Mg2HgZnSe3S (space group Cm, No. 8), P = 4.5 GPa; HSE06; computed smallest direct gap: 2.467 eV; hole mass (harmonic mean over directions): 0.401 m_e